| Compound | Symmetry | System | Functional | Result |
|---|---|---|---|---|
| Na6Cd2O8 | R3m | - | r2SCAN | ρ_calc 3.97 g/cm3; decomposition energy (negative if stable) 45 meV atom⁻¹; cohesive energy 3.12 eV atom⁻¹ |
| Ga3Bi5 | P21/m | - | r²SCAN+rVV10 | ρ_calc 8.96 g/cm3; decomposition energy (negative if stable) 23 meV atom⁻¹; cohesive energy 2.71 eV atom⁻¹; Fermi-level density of states 0.24 per eV per atom |
| NbAlPtO6 | P312 | - | r2SCAN | ρ_calc 7.38 g/cm3; decomposition energy (negative if stable) 129 meV atom⁻¹; cohesive energy 5.78 eV atom⁻¹ |
| Ta8Fe16Zn3Ge5 | P4/mmm | - | r2SCAN | ρ_calc 11.44 g/cm3; decomposition energy (negative if stable) 127 meV atom⁻¹; cohesive energy 5.13 eV atom⁻¹; Fermi-level density of states 0.39 per eV per atom |
| Mn3MoNbP5 | P3m1 | - | r²SCAN+rVV10 | ρ_calc 5.97 g/cm3; decomposition energy (negative if stable) 33 meV atom⁻¹; cohesive energy 4.78 eV atom⁻¹; Fermi-level density of states 0.56 per eV per atom |
| Mo2WN6 | Cmcm | - | r2SCAN | ρ_calc 8.96 g/cm3; decomposition energy (negative if stable) 74 meV atom⁻¹; cohesive energy 5.72 eV atom⁻¹ |
| AlSrO2F | P1 | - | r2SCAN | ρ_calc 3.80 g/cm3; decomposition energy (negative if stable) 63 meV atom⁻¹; cohesive energy 5.94 eV atom⁻¹ |
| MgKAs | P4/nmm | - | r²SCAN+rVV10 | ρ_calc 2.92 g/cm3; decomposition energy (negative if stable) -125 meV atom⁻¹; cohesive energy 2.79 eV atom⁻¹ |
| Ru2TiP3 | Pnma | - | r²SCAN+rVV10 | ρ_calc 6.67 g/cm3; decomposition energy (negative if stable) 110 meV atom⁻¹; cohesive energy 5.63 eV atom⁻¹; Fermi-level density of states 0.41 per eV per atom |
| AlIrMn2 | P4/mmm | - | r2SCAN | ρ_calc 9.90 g/cm3; decomposition energy (negative if stable) 29 meV atom⁻¹; cohesive energy 4.82 eV atom⁻¹; Fermi-level density of states 0.37 per eV per atom |
| BiMg2Se3F | Pc | - | r²SCAN+rVV10 | ρ_calc 5.52 g/cm3; decomposition energy (negative if stable) 61 meV atom⁻¹; cohesive energy 3.72 eV atom⁻¹ |
| NaCr2Tc4O5F13 | C2 | - | r²SCAN+U | ρ_calc 4.31 g/cm3; decomposition energy (negative if stable) 61 meV atom⁻¹ |
| Rb2K4CdP2Te | P4/mmm | - | r2SCAN | ρ_calc 2.75 g/cm3; decomposition energy (negative if stable) 80 meV atom⁻¹; cohesive energy 2.12 eV atom⁻¹ |
| Nb2Fe2La5Si2N7 | I4/mmm | - | r2SCAN | ρ_calc 6.40 g/cm3; decomposition energy (negative if stable) 48 meV atom⁻¹; cohesive energy 5.95 eV atom⁻¹; Fermi-level density of states 0.25 per eV per atom |
| Ta5BN2 | R-3m | - | r2SCAN | ρ_calc 15.16 g/cm3; decomposition energy (negative if stable) 133 meV atom⁻¹; cohesive energy 7.81 eV atom⁻¹; Fermi-level density of states 0.35 per eV per atom |
| Cu2Zn3NiV4O16 | C2/m | - | r²SCAN+U | ρ_calc 4.89 g/cm3; decomposition energy (negative if stable) 39 meV atom⁻¹ |
| GaInZnS4 | P2_1/m | - | r²SCAN+rVV10 | ρ_calc 4.19 g/cm3; decomposition energy (negative if stable) 9 meV atom⁻¹; cohesive energy 3.67 eV atom⁻¹ |
| BiNbO3 | Pmma | - | r²SCAN+rVV10 | ρ_calc 7.04 g/cm3; decomposition energy (negative if stable) 141 meV atom⁻¹; cohesive energy 5.74 eV atom⁻¹; Fermi-level density of states 0.09 per eV per atom |
| Bi4RhScBa3 | Cm | - | r2SCAN | ρ_calc 7.31 g/cm3; decomposition energy (negative if stable) 62 meV atom⁻¹; Fermi-level density of states 0.29 per eV per atom |
| Ag5Au3Si2 | Pmma | no spin | r2SCAN | ρ_calc 10.96 g/cm3; cohesive energy 3.41 eV atom⁻¹; Fermi-level density of states 0.212 per eV per atom |
| TiRuTeO7 | P21 | - | r²SCAN+rVV10 | ρ_calc 5.99 g/cm3; decomposition energy (negative if stable) 21 meV atom⁻¹; cohesive energy 5.18 eV atom⁻¹ |
| InZn3N3 | P4_2/nmc | without spin polarization | r2SCAN | ρ_calc 6.56 g/cm3; cohesive energy 2.88 eV atom⁻¹; Fermi-level density of states 0.008 per eV per atom |
| MnAg2Au2 | C2/m | - | r2SCAN | ρ_calc 13.01 g/cm3; decomposition energy (negative if stable) 44 meV atom⁻¹; cohesive energy 3.31 eV atom⁻¹; Fermi-level density of states 0.30 per eV per atom |
| Rh2BaGe2As4 | P2_1/c | without spin polarization | r2SCAN | ρ_calc 6.70 g/cm3; cohesive energy 4.09 eV atom⁻¹; Fermi-level density of states 0.363 per eV per atom |